DFT results

Zn2HfPbO6 [R3, no. 146], on the lattice of Zn2HfSnO6 by r2SCAN => nearest-neighbor distance averaged over all atoms 2.003 angstrom, average distance from the Pb site to its 6 nearest neighbors 2.157 angstrom